First-principles data

Calculations on the Pt(111)/Pca2_1-Hf0.5Zr0.5O2(111)/Pt(111) junction in short circuit (6 cation planes thick, ordered alloy, fcc Pt strained to fit the film, abrupt single-domain model, polarization counted from cubic fluorite, with 1 O removed for each outermost cation at its top interface, polarized away from the top interface) with r2SCAN+rVV10 (remark: not checked against measurements) yield an out-of-plane polarization in the film's middle as a share of the bulk's of 124 %. Calculations on a shorted capacitor of polar (Pca21) Hf0.5Zr0.5O2 (111) between Ir(111) electrodes (6 cation planes thick, ordered alloy, fcc Ir strained to fit the film, abrupt single-domain model, polarization counted from cubic fluorite, with 1/2 N added for each outermost cation at its top interface, polarized toward the top interface) with r2SCAN+rVV10 (remark: not checked against measurements) yield an out-of-plane polarization in the film's middle as a share of the bulk's of 111 %. With r2SCAN+rVV10, we obtain for a shorted capacitor of polar (Pca21) HfO2 (111) between Pd(111) electrodes (6 cation planes thick, fcc Pd strained to fit the film, abrupt single-domain model, polarization counted from cubic fluorite) (remark: not checked against measurements) an out-of-plane polarization in the film's middle as a share of the bulk's of 94 %. With r2SCAN+rVV10, we obtain for wurtzite Zn0.67Mg0.33O(0001) sandwiched between short-circuited Zr-terminated ZrB2(0001) electrodes (8 cation planes thick, ordered alloy with zigzag chains of the rarer cation, AlB2-type ZrB2 strained to fit the film, single domain) (remark: not checked against measurements; an interface reacted; carriers spilled into the film in r2SCAN+rVV10, so barriers and fields reflect a pinned band edge, not the interface) an out-of-plane polarization in the film's middle as a share of the bulk's of 102 %. With r2SCAN+rVV10, we obtain for a shorted capacitor of polar (Pca21) Hf0.5Zr0.5O2 (001) between N-ended TiN(111) electrodes (8 cation planes thick, ordered alloy, rock-salt TiN strained to fit the film, abrupt single-domain model, polarization counted from cubic fluorite, with 1 O added for each outermost cation at its top interface, polarized away from the top interface) (remark: not checked against measurements; an electrode reconstructed) an out-of-plane polarization in the film's middle as a share of the bulk's of 108 %. Calculations on a wurtzite Al0.67Sc0.33N(0001) film sandwiched between Ti-terminated TiN(111) electrodes under short-circuit conditions (8 cation planes thick, ordered alloy with zigzag chains of the rarer cation, rock-salt TiN strained to fit the film, single domain, with 1/3 F added for each outermost cation at its top interface, polarized away from the top interface) with r2SCAN+rVV10 (remark: not checked against measurements; the electrode is strained by up to 5.6%; an interface reacted; a band edge is near the Fermi level in r2SCAN+rVV10, so carriers may spill into the film) yield an out-of-plane polarization in the film's middle as a share of the bulk's of 106 %. With r2SCAN+rVV10, we obtain for a shorted capacitor of wurtzite AlN (0001) between Al(111) electrodes (12 cation planes thick, fcc Al strained to fit the film, abrupt single-domain model) (remark: not checked against measurements; an electrode reconstructed) an out-of-plane polarization in the film's middle as a share of the bulk's of 100 %. Calculations on a ferroelectric Pca2_1 ZrO2(111) film sandwiched between Ru(0001) electrodes under short-circuit conditions (6 cation planes thick, hcp Ru strained to fit the film, abrupt single-domain model, polarization counted from cubic fluorite, with 1/2 O removed for each outermost cation at its top interface, polarized toward the top interface) with r2SCAN+rVV10 (remark: not checked against measurements) yield an out-of-plane polarization in the film's middle as a share of the bulk's of 93 %. Calculations on ferroelectric orthorhombic (Pca2_1) Hf0.5Zr0.5O2(001) sandwiched between short-circuited Si-terminated CoSi2(001) electrodes (8 cation planes thick, ordered alloy, fluorite-type CoSi2 strained to fit the film, abrupt single-domain model, polarization counted from cubic fluorite, with 1/2 O removed and 1/2 N added for each outermost cation at its top interface, polarized away from the top interface) with r2SCAN+rVV10 (remark: not checked against measurements; the electrode is strained by up to 5.1%) yield an out-of-plane polarization in the film's middle as a share of the bulk's of 101 %. With r2SCAN+rVV10, we obtain for a shorted capacitor of wurtzite Zn0.67Mg0.33O (0001) between Al-ended RuAl(001) electrodes (8 cation planes thick, ordered alloy with zigzag chains of the rarer cation, CsCl-type RuAl strained to fit the film, abrupt single-domain model) (remark: not checked against measurements; the electrode is strained by up to 5.9%; carriers spilled into the film in r2SCAN+rVV10, so barriers and fields reflect a pinned band edge, not the interface) an out-of-plane polarization in the film's middle as a share of the bulk's of 99 %.